Simulation summary

| Formula | System | Theory | Remark | Result |
|---|---|---|---|---|
| gaseous Ge(dmamp)2 | name: bis(1-dimethylamino-2-methyl-2-propoxo)germanium | binary-encounter-Bethe (BEB) theory on Hartree-Fock orbitals with an ωB97M-V threshold | this method missed its lab check | maximum total electron-impact ionization cross section 41.6 Å² |
| gaseous TeS2 | name: tellurium disulfide | binary-encounter-Bethe (BEB) theory on G0W0 levels//ωB97X-D3(BJ) | this method missed its lab check | maximum total electron-impact ionization cross section 13.4 Å² |
| gaseous SiH3(CH2tBu) | name: (neopentyl)silane | binary-encounter-Bethe (BEB) theory on G0W0 levels//ωB97X-D3(BJ) | this method missed its lab check | maximum total electron-impact ionization cross section 19.1 Å² |
| gaseous HfF(OH)3 | name: fluorotrihydroxohafnium | binary-encounter-Bethe (BEB) theory on G0W0 levels//ωB97X-D3(BJ) | not checked against measurements | maximum total electron-impact ionization cross section 11.5 Å²; electron kinetic energy at the ionisation cross-section peak (E_peak) 94 eV |
| gaseous MnCp(CO)2(PH3) | name: dicarbonyl(cyclopentadienyl)(phosphine)manganese | binary-encounter-Bethe (BEB) theory on G0W0 levels//ωB97X-D3(BJ) | not checked against measurements | maximum total electron-impact ionization cross section 27.3 Å²; electron kinetic energy at the ionisation cross-section peak (E_peak) 80 eV |
| gaseous FeOBr | name: bromooxoiron | binary-encounter-Bethe (BEB) theory on G0W0 levels//ωB97X-D3(BJ) | not checked against measurements | maximum total electron-impact ionization cross section 8.89 Å²; electron kinetic energy at the ionisation cross-section peak (E_peak) 82 eV |
| gaseous Os(OH)2 | name: dihydroxoosmium | binary-encounter-Bethe (BEB) theory on G0W0 levels//ωB97X-D3(BJ) | not checked against measurements; a ground state's spin is unsure | maximum total electron-impact ionization cross section 10.8 Å²; electron kinetic energy at the ionisation cross-section peak (E_peak) 77 eV |
| gaseous Ge(SiH3)3 | name: tris(silyl)germanium | binary-encounter-Bethe (BEB) theory on G0W0 levels//ωB97X-D3(BJ) | this method missed its lab check | maximum total electron-impact ionization cross section 18.7 Å² |
| gaseous AlCl2(dmae) | name: dichloro(2-dimethylaminoethoxo)aluminium | binary-encounter-Bethe (BEB) theory on Hartree-Fock orbitals with an ωB97M-V threshold | this method missed its lab check | maximum total electron-impact ionization cross section 21.4 Å² |
| gaseous PMe2(OiPr) | name: isopropoxydimethylphosphine | binary-encounter-Bethe (BEB) theory on Hartree-Fock orbitals with an ωB97M-V threshold | this method missed its lab check | maximum total electron-impact ionization cross section 18.4 Å² |
| gaseous TaCl5(PMe3) | name: pentachloro(trimethylphosphine)tantalum | binary-encounter-Bethe (BEB) theory on G0W0 levels//ωB97X-D3(BJ) | not checked against measurements | maximum total electron-impact ionization cross section 35.4 Å²; electron kinetic energy at the ionisation cross-section peak (E_peak) 68 eV |
| gaseous Se(OH)(OiPr) | name: hydroxo(isopropoxo)selenium | binary-encounter-Bethe (BEB) theory on Hartree-Fock orbitals with an ωB97M-V threshold | this method missed its lab check | maximum total electron-impact ionization cross section 14.6 Å² |
| gaseous PHCl | name: chlorohydridophosphorus | binary-encounter-Bethe (BEB) theory on G0W0 levels//ωB97X-D3(BJ) | this method missed its lab check | maximum total electron-impact ionization cross section 7.63 Å² |
| gaseous S(OH) | name: hydroxosulfur | binary-encounter-Bethe (BEB) theory on G0W0 levels//ωB97X-D3(BJ) | this method missed its lab check | maximum total electron-impact ionization cross section 5.64 Å² |
| gaseous TeOF3 | name: trifluorooxotellurium | binary-encounter-Bethe (BEB) theory on Hartree-Fock orbitals with an ωB97M-V threshold | this method missed its lab check | maximum total electron-impact ionization cross section 7.17 Å² |
| gaseous ZrMe | name: methylzirconium | binary-encounter-Bethe (BEB) theory on G0W0 levels//ωB97X-D3(BJ) | not checked against measurements; a ground state's spin is unsure | maximum total electron-impact ionization cross section 11.0 Å²; electron kinetic energy at the ionisation cross-section peak (E_peak) 52 eV |